DFT results

monoclinic ZrO2 in P2_1/c, N_O, three-coordinate oxygen site, charge state -1, defect density 1 × 10^20 cm^-3, without electron-phonon scattering; HSE06 (partly with r²SCAN force constants) + T-matrix and Boltzmann transport (remark: the same calculation in r2SCAN missed its lab check on dopants that give free carriers; the defect's scattering is probably a little low; the host's anharmonic force constants fit less well than usual); mean phonon scattering rate at 1.5 THz due solely to defect-induced IFC changes 0.17 ns⁻¹; mean phonon scattering rate at 2 THz due solely to defect-induced IFC changes 0.55 ns⁻¹; mean phonon scattering rate at 3 THz due solely to defect-induced IFC changes 4.4 ns⁻¹; mean phonon scattering rate at 4 THz due solely to defect-induced IFC changes 23 ns⁻¹; mean phonon scattering rate at 6 THz due solely to defect-induced IFC changes 19 ns⁻¹; mean phonon scattering rate at 8 THz due solely to defect-induced IFC changes 21 ns⁻¹